sulfur at the [1-10] tilt Σ3 (112) symmetric coincidence-site-lattice grain boundary in BCC W, one segregated atom for every 0.74 nm² of boundary; RPBE (remark: the same calculation in r2SCAN missed its lab check); solute binding energy at the most stable site relative to a substitutional site in bulk W, negative if bound -0.56 eV